Computed values

Ge(OH)3-GeH3 as a germanium cluster model, Ge-Ge bond oxidized by H2O2(aq) with F⁻(aq), 3 further explicit waters, etchant at 1 mol/L, its parts already together, multistep oxidation by r2SCAN-D4/SMD//B3LYP-D4 (remark: this method missed its lab check) -> Gibbs energy of the reactant complex relative to the separated reactants (25 °C) 4.7 kJ/mol, Gibbs energy of the first transition state relative to the separated reactants (Ge-O forms and H transfer, 25 °C) 43.1 kJ/mol, Gibbs energy of the intermediate relative to the separated reactants (adduct, 25 °C) 40.1 kJ/mol, Gibbs energy of the second transition state relative to the separated reactants (Ge-O forms, Ge-Ge breaks, O-O breaks and 2 H transfers, 25 °C) 60.8 kJ/mol, Gibbs energy of the product complex relative to the separated reactants (25 °C) -354.1 kJ/mol
otherwise H-passivated Ge(001)-2×1 surface, reaction GeH3SiH3(g) → GeH2SiH3* + H* (dissociative adsorption) at the two atoms of one dimer (bare Ge and bare Ge), 2.56 nm² cell by transition-state theory on r2SCAN+rVV10 (remark: this method missed its lab check on barriers) -> log10 of the rate of crossing the barrier in s⁻¹ (from the gas at 1 Torr, per free site, 300 °C) 1.1, log10 of the rate of crossing the barrier in s⁻¹ (from the gas at 1 Torr, per free site, 400 °C) 1.2, log10 of the rate of crossing the barrier in s⁻¹ (from the gas at 1 Torr, per free site, 500 °C) 1.3, log10 of the rate constant of crossing the barrier in s⁻¹ (from the adsorbed state, 300 °C) 8.1, log10 of the rate constant of crossing the barrier in s⁻¹ (from the adsorbed state, 400 °C) 8.7, log10 of the rate constant of crossing the barrier in s⁻¹ (from the adsorbed state, 500 °C) 9.2
gaseous AlCl3(PMe3), name: trichloro(trimethylphosphine)aluminium by binary-encounter-Bethe (BEB) theory on G0W0 levels//ωB97X-D3(BJ) (remark: not checked against measurements) -> total electron-impact ionization cross section at 100 eV 24.7 Å², total electron-impact ionization cross section at 200 eV 18.9 Å², total electron-impact ionization cross section at 500 eV 10.7 Å², total electron-impact ionization cross section at 1000 eV 6.41 Å²
a-Si3N4 (NH2 areal density = 4.3 nm⁻², NH areal density = 4.3 nm⁻²), etch step (*N)SiF3 + HF(g) + NH3(g) → *NH + NH3(g) + SiF4(g) (HF breaking the last Si-N back bond, with NH3 as the proton's relay; once the site has reacted with 2 HF), at the Si that starts bonded to F at 1.57, F at 1.58, F at 1.59 and N at 1.68 Å, whose 1.68 Å bond breaks, 1.16 nm² cell by rev-vdW-DF2//r2SCAN+rVV10 (remark: r2SCAN+rVV10 missed its lab check on barriers; a higher saddle may lie on the way; a lower path may exist; its edge-sharing tetrahedra may be unusually reactive; one patch of a glass that a learned potential made; one site of one small amorphous model; the reference surface relaxed to a lower form; the surface is metastable, as it has a lower form) -> activation barrier (from the adsorbed state) 2.36 eV, transition-state energy (relative to the separated reactants) 0.84 eV, reverse barrier (from the adsorbed products) 2.87 eV
gaseous Y(iPr)Cl2, name: dichloro(isopropyl)yttrium by binary-encounter-Bethe (BEB) theory on Hartree-Fock orbitals with an ωB97M-V threshold (remark: not checked against measurements) -> peak total electron-impact ionization cross section 18.5 Å², electron energy at the peak of the ionization cross section 71 eV
OH-terminated amorphous InGaZnO4 (6.9 OH nm⁻²), band of the antisymmetric Mo-O stretch of O bonded to Mo (one mode per cell) at the reacting site after the step O-H* + MoO2Cl2 → O-MoO2Cl* + HCl, 1.2 nm² cell by rev-vdW-DF2 (remark: one small patch, and a learned potential made the glass; the product may have lower forms) -> mean length of the stretching bonds 1.719 Å
amorphous In-Ga-O with In:Ga = 1:2, In atom (with a share of the trapped electrons; neighbours O at 2.08, 2.23, 2.41 and 2.45 Å; nearest metal Ga at 2.70 Å; 1.87 Å from the defect) at an O vacancy (charge 0; the missing O was bonded to 1 In and 2 Ga; nearest metals Ga at 1.5 Å, In at 1.9 Å, Ga at 2.4 Å, In at 3.2 Å and Ga at 3.6 Å) by r2SCAN ΔSCF (remark: not checked against measurements; a learned potential made the glass) -> core-level In 3d binding-energy shift (relative to its element's mean in the defect-free film) -0.06 eV
the reaction Ru(C2H5)Cp(CO)2* → Ru(C2H5)Cp(CO)* + CO* on Ru(0001) precovered with 7.5 NH per nm², 1.59 nm² cell by harmonic transition-state theory on rev-vdW-DF2 (remark: this method missed its lab check on clean surfaces' barriers; the layer has a lower arrangement that the search missed; may be too fast, as any rise to the separated fragments isn't counted) -> log10 of the forward rate constant in s⁻¹ (200 °C) 11.7, log10 of the forward rate constant in s⁻¹ (300 °C) 11.9, log10 of the forward rate constant in s⁻¹ (400 °C) 12.0, log10 of the reaction probability per collision from the gas (300 °C, if the layer doesn't block it) 0.0
4-layer MoSe2 with AbA BaB AbA BaB stacking, sites lettered from the bottom, anions in capitals by optB86b-vdW (remark: not checked against measurements; sensitive to the choice of valence shells) -> interlayer binding energy (per interface) 25.35 meV/Å²
tetragonal rutile SnO2, Tc_Sn, charge 0, spin 3/2, about D2h symmetry, nucleus: Sn with 6 O at 2.06 to 2.07 Å, 3.71 Å from the atom with the most spin, mean of 4 alike, the lower in isotropic coupling's size of 2 such by r2SCAN on HSE06 geometries -> net spin on the atom (in its Voronoi cell) 0.004 electrons
a bilayer of SnSSe (Se-Sn-S from the bottom) on ZrS2 in AbC CbA stacking, sites lettered from the bottom, anions in capitals, strained to a common lattice by HSE06-D3(BJ) on r2SCAN+rVV10 geometries (remark: not checked against measurements) -> electrostatic potential step (vacuum above minus below) -263.5 mV
AlN (aluminum nitride), (Zr_Al + Y_Al) complex, charge 0, spin 1/2, about Cs symmetry, nucleus: Al with 4 N at 1.86 to 1.90 Å, 3.21 Å from the atom with the most spin, mean of 2 alike by PBEsol on HSE06 geometries -> net spin on the atom (in its Voronoi cell) 0.008 electrons
V_Ga near the HfO2/GaN(0001) interface, 6.1 Å into the GaN from interface 1, the Ga face, (0001), of GaN against HfO2, at a site bonded to 4 N by HISS (remark: one site in one model; the defect moves or rebonds away from this site; a broken-symmetry spin state; the same calculation in HSE06 missed its lab check) -> effective correlation energy U (charge +2) -0.98 eV, effective correlation energy U (charge +1) 0.40 eV
amorphous Ga-Zn-O with Ga:Zn = 1:1, Ga atom (bonded to 4 O; 3.10 Å from the defect) at interstitial H (charge -1; as a hydroxyl; nearest metals Zn at 2.2 Å, Zn at 2.5 Å, Ga at 2.7 Å, Ga at 2.8 Å and Ga at 3.0 Å) by HSE06 on r2SCAN geometries (remark: such values missed their lab check; a learned potential made the glass; metals trap two of the electrons) -> quadrupole coupling C_Q of ⁷¹Ga 34.6 MHz
epitaxial Al0.25Ga0.75N constrained to the in-plane lattice of its GaN(0001) substrate, N atom (bonded to 1 Al at 1.89 Å and 3 Ga at 1.95 to 1.96 Å; 3.2 Å from the defect's centre; 1.0 Å into the Al0.25Ga0.75N from the interface at the Ga face (0001) of GaN) at an N vacancy (charge 0; spin moment 1 μB; 1.6 Å into the GaN from the interface at the Ga face (0001) of GaN) in a stack by hybrid DFT (HSE06) (remark: one small model of the interface; the alloy is an ordered stand-in) -> intrinsic-atomic-orbital (IAO) charge of N (ground state) -0.90 e
fivefold-coordinated site on ScF3(100), reaction Sc(C2H5)2* + F* → Sc vacancy + ScF(C2H5)2(g) at a top Sc atom (originally bonded to 5 F), 1.62 nm² cell by rev-vdW-DF2//r2SCAN+rVV10 (remark: not checked against measurements; includes a rearrangement of the surface; the vacancy's form may be peculiar to r2SCAN+rVV10) -> desorption energy of the etch product 4.77 eV
aqueous conversion of [Bi(C2H5O7P2)(H2O)4] (roughly pentagonal bipyramidal, singlet, ligand bound by 1 alcohol O and 2 phosphoryl O, protonated at phosphoryl O ×2) to [Bi(C2H5O7P2)(H2O)5] (dodecahedral, singlet, ligand bound by 3 phosphoryl O, protonated at alcohol O and phosphoryl O), balanced by liquid water; ligand, in any protonation state: 1-hydroxyethane-1,1-diphosphonate by r2SCAN-D4/SMD//B3LYP-D4 with no outer waters (remark: not checked against measurements) -> standard Gibbs energy change at 25 °C 5.3 kJ/mol
Al(C2H5)Cl2* → Al(C2H5)Cl* + Cl* on the Al-terminated Ni2Al3(10-11) surface by RPBE//rev-vdW-DF2 (remark: this method puts whole depositions too far uphill) -> reaction energy (each species adsorbed separately) 0.10 eV
interstitially incorporated Ir in amorphous La2Si2O7, charge +3, Fermi level at mid-gap, mean over cells' lowest sites by r2SCAN+rVV10 on r2SCAN geometries (remark: not checked against measurements; a learned potential made the glass) -> solution energy (against bulk Ir) 4.55 eV, solution energy (against a free Ir atom) -3.03 eV
phosphorus occupying an indium lattice site near the interface of Al2O3 on In-terminated InP(001), 3.0 Å into the InP from interface 1, the upper cation-terminated (001) face of InP against Al2O3, at a site bonded to 4 P, Fermi level at the VBM of InP, against black P and tetragonal In by hybrid DFT (HSE06) (remark: one site in one model; a hybrid's energy for a metal is a doubtful reference; not checked against measurements) -> formation energy (charge +1) 1.87 eV
monoclinic HfO2 in #14, (Nb_Hf + La_Hf) complex, charge +1, spin 1/2, about C1 symmetry, nucleus: Hf with 7 O at 2.03 to 2.28 Å, 2.21 Å from the atom with the most spin by PBEsol on HSE06 geometries -> net spin on the atom (in its Voronoi cell) 0.005 electrons
N dangling bond (backed by three Ga) with added OH near the interface of Si3N4 on the polar faces of GaN, 1.0 Å into the GaN from interface 2, the N face, (000-1), of GaN against Si3N4 by HISS (remark: one site in one model; the site was built around H, so may be tight; a lower structure may be missing; a nearby site is lower; a lower state of another sort isn't counted; its depth differs with its charge; not checked against measurements) -> passivation reaction energy (negative if exothermic) exchanging atoms with O2 molecules and H2 molecules (Fermi level at mid-gap of GaN) -1.52 eV, passivation reaction energy (negative if exothermic) from H2O, releasing 1/2 H2 (Fermi level at mid-gap of GaN) 1.24 eV
HfO2/SiO2 bilayer on (110) silicon, O vacancy (charge +1; spin moment 1 μB; 4.8 Å into the amorphous HfO2 from the SiO2/HfO2 interface nearest the channel's upper face; nearest its centre are Hf at 2.0 Å, Hf at 2.2 Å and O at 2.3 Å) in a stack by PBEsol on HSE06 geometries (remark: atoms' shifts narrowly missed their lab check; one small model of the interface) -> initial-state Hf 4f binding-energy shift caused by the defect (one atom 2.0 Å from the defect's centre) 0.06 eV, initial-state Hf 4f binding-energy shift caused by the defect (one atom 2.2 Å from the defect's centre) 0.18 eV, initial-state O 1s binding-energy shift caused by the defect (one atom 2.3 Å from the defect's centre) 0.49 eV, initial-state Hf 4f binding-energy shift caused by the defect (one atom 2.7 Å from the defect's centre) 0.06 eV, initial-state O 1s binding-energy shift caused by the defect (one atom 2.7 Å from the defect's centre) 0.62 eV, initial-state O 1s binding-energy shift caused by the defect (one atom 2.8 Å from the defect's centre, the 3rd highest in value of 3 sorts there) 0.09 eV
monoclinic ZrO2, Ru_Zr, charge +1, spin 3/2, about C1 symmetry, nucleus: Zr with 7 O at 2.05 to 2.33 Å, 3.37 Å from the atom with the most spin by DD-PBE0 on HSE06 geometries -> net spin on the atom (in its Voronoi cell) 0.005 electrons
Ga segregated at the Σ3 (112)[1-10] symmetric tilt grain boundary in fcc Al, substituting on the most open Al site, one solute atom per 0.78 nm² by DFT (r2SCAN) (remark: this method missed its lab check) -> segregation energy from a substitutional site in bulk Al (negative if bound) -0.16 eV
gaseous Ru(EtCp)(CO), name: carbonyl(ethylcyclopentadienyl)ruthenium by binary-encounter-Bethe (BEB) theory on G0W0 levels//ωB97X-D3(BJ) (remark: not checked against measurements) -> total electron-impact ionization cross section at 50 eV 27.2 Å², total electron-impact ionization cross section at 70 eV 28.6 Å², total electron-impact ionization cross section at 100 eV 27.8 Å², total electron-impact ionization cross section at 200 eV 22.1 Å², total electron-impact ionization cross section at 500 eV 13.1 Å², total electron-impact ionization cross section at 1000 eV 7.93 Å²
pristine (0001) facet of Co, ordered monolayer of the phosphonic acid C10H6F17O3P (R-PO(OH)2 → RPO3* + H2, R = 1H,1H,2H,2H-perfluorodecyl), 2.72 molecules per nm², 1 per cell by r2SCAN+rVV10 on rev-vdW-DF2 geometries (remark: not checked against measurements) -> reaction energy per molecule (from the uncoated surface and the gas, negative if favourable) -2.04 eV, work function of the uncoated surface 5.11 eV
rutile GeO2 in #136, Au_Ge, charge -1, spin 1, about D2h symmetry, nucleus: Au with 6 O at 2.07 to 2.08 Å, part of the defect and with the most spin by DD-PBE0 on HSE06 geometries (remark: transition-metal guests' couplings missed their lab check; the orbital term is left out, and may be large) -> isotropic ¹⁹⁷Au hyperfine coupling a -142 MHz, axial ¹⁹⁷Au hyperfine coupling b (A∥ = a + 2b) -2.34 MHz
clean, distorted cubic TaN(100) surface, surface Ta atom (bonded to 5 N, and to C of the adsorbate; 0.6 Å below the adsorbate-free surface's top heavy atom; one of 2 alike) beside intact adsorbed thiophene, coverage 0.65 per nm² by RPBE ΔSCF on r2SCAN+rVV10 geometries (remark: its lab check passed, but had no case like this; the thin slab distorts; the surface is metastable, as it has a lower form; the slab is probably too thin, so it may be 0.4 eV off) -> core-level Ta 4f7/2 binding-energy shift (relative to the substrate's own line) -0.21 eV
Mn substituting for Si at the coincidence interface of tetragonal MoSi2(110) with N-terminated TiN(111), one solute atom per 0.71 nm², matched at 4:9 surface cells, rotated by 0.1°, TiN strained by 0.9% and 0.6% by RPBE (remark: the same calculation in r2SCAN missed its lab check; an idealized interface, with no sites tried inside the TiN; the host has moments that may be an artifact; the fracture surfaces are metastable) -> Rice-Wang change in the work of separation per solute atom (negative if embrittling) (solute on the MoSi2 fracture surface) 0.06 eV
Mg diffusion along the coincident-site Cu(111)/Al2O3(0001) heterointerface (Al-terminated α-Al2O3), matched at 13:4 surface cells, rotated by 13.9°, Al2O3 strained by -4.2% and -4.2% by DFT (r2SCAN) (remark: this method missed its lab check; an idealized interface; the cell's two interfaces act on each other across the thin layer) -> energy of the substitutional Mg above the most stable state of Mg there 0.00 eV
Mo(110), with half a layer of O in threefold hollows (2×1), C atom (in C4H9O; bonded to 3 H and C; one of 3 alike) of reacted Hf(OtBu)4 (split into C12H27HfO3 (on O) and C4H9O (on Mo)), coverage 0.55 per nm² by r2SCAN ΔSCF on r2SCAN+rVV10 geometries (remark: not checked against measurements; other products may be lower) -> core-level C 1s binding-energy shift (relative to C bonded to 3 H and C in gaseous Hf(OtBu)4, after adding the adsorbate-free surface's work function) -0.66 eV, initial-state part of the C 1s shift (relative to C bonded to 3 H and C in gaseous Hf(OtBu)4, after adding the adsorbate-free surface's work function) 1.01 eV, final-state (screening) part of the C 1s shift (relative to C bonded to 3 H and C in gaseous Hf(OtBu)4, after adding the adsorbate-free surface's work function) -1.67 eV